* bare W(110) surface, reaction [O]* + MoCl5 → Cl* + [O]MoCl4 at a full inhibitor layer of butanoic acid (bound by nPrCOOH → C4H7O* + O* + ½ H2; 4.0 per nm²), at a gas pressure of 10 Pa, in a 1.48 nm² simulation cell: transition-state theory on r²SCAN+rVV10 (remark: not checked against measurements; an unconfirmed saddle; with estimated vibrations) log₁₀ of the net reaction rate per surface site (s⁻¹) at 250 °C, side reactions ignored -6.8, log₁₀ of the net reaction rate per surface site (s⁻¹) at 400 °C, side reactions ignored -2.5, log₁₀ of the net reaction rate per surface site (s⁻¹) at 550 °C, side reactions ignored -1.4
* HCOO* → CO2* + H* on Ru(10-15): r²SCAN+rVV10//rev-vdW-DF2 (remark: not checked against measurements) Δ_rE for separately adsorbed species -0.01 eV
* polar Pca2₁ Hf0.5Zr0.5O2 containing Gd on 6.25% of cation sites together with compensating O-site vacancies on 1.56% of O sites, (111) layer biaxially strained by +2%, one Hf15Zr15Gd2O63 quasirandom cell, no configurational averaging: r²SCAN+rVV10 (remark: not checked against measurements) a-axis length 5.309 angstrom, unit-cell parameter b 5.103 angstrom, unit-cell dimension along the c axis 5.128 angstrom
* gaseous SbMe2, name: dimethylantimony: PBE0-D3(BJ)//ωB97X-D3(BJ) (remark: not checked against measurements) VIE 7.57 eV, adiabatic ionisation potential (AIP) 7.52 eV, vertical electron affinity 0.69 eV, electron affinity (adiabatic) 0.78 eV, anion vertical electron detachment energy (VEDE) 0.78 eV